DFT results

Within r²SCAN+rVV10, monoclinic TiPtS4 (C2/m) is found to have a single-crystal elastic constant C46 of -14.8 GPa.
Within r²SCAN, orthorhombic Pt2Rh3Mn3 (Cmmm) is found to have a single-crystal elastic constant C44 of 133 GPa, a single-crystal elastic constant C55 of 127 GPa and a single-crystal elastic constant C66 of 131 GPa.
monoclinic Al4Cu2Y3 (C2/m) was studied in r²SCAN, where its single-crystal elastic constant C44 equals 66.5 GPa, its single-crystal elastic constant C55 equals 45.0 GPa, its single-crystal elastic constant C66 equals 62.9 GPa, its single-crystal elastic constant C15 equals -11.5 GPa, its single-crystal elastic constant C25 equals 0.5 GPa and its single-crystal elastic constant C35 equals -17.8 GPa.
CaMgAuIn (Cmc21) was studied in r²SCAN, where its single-crystal elastic constant C11 equals 87.8 GPa, its single-crystal elastic constant C12 equals 46.6 GPa, its single-crystal elastic constant C13 equals 50.2 GPa, its single-crystal elastic constant C22 equals 81.7 GPa, its single-crystal elastic constant C23 equals 34.6 GPa and its single-crystal elastic constant C33 equals 84.8 GPa.
orthorhombic Mn3Rb2Se4 (Ibam) was studied in r²SCAN+rVV10, where its single-crystal elastic constant C11 equals 50.1 GPa, its single-crystal elastic constant C12 equals 19.8 GPa, its single-crystal elastic constant C13 equals 15.1 GPa, its single-crystal elastic constant C22 equals 50.6 GPa, its single-crystal elastic constant C23 equals 18.8 GPa and its single-crystal elastic constant C33 equals 45.0 GPa.
Within r²SCAN, orthorhombic FeTa3B7 (Cmcm) is found to have a single-crystal elastic constant C11 of 597 GPa, a single-crystal elastic constant C12 of 157 GPa, a single-crystal elastic constant C13 of 169 GPa, a single-crystal elastic constant C22 of 622 GPa, a single-crystal elastic constant C23 of 183 GPa and a single-crystal elastic constant C33 of 586 GPa.
Within r²SCAN+rVV10, orthorhombic ZrMnBa2Te5 (Cmc21) is found to have a single-crystal elastic constant C11 of 69.1 GPa, a single-crystal elastic constant C12 of 22.0 GPa, a single-crystal elastic constant C13 of 27.9 GPa, a single-crystal elastic constant C22 of 41.4 GPa, a single-crystal elastic constant C23 of 23.9 GPa and a single-crystal elastic constant C33 of 47.1 GPa.
rhombohedral IrInSe3 (R-3) was studied in r²SCAN+rVV10, where its single-crystal elastic constant C15 equals 2.9 GPa.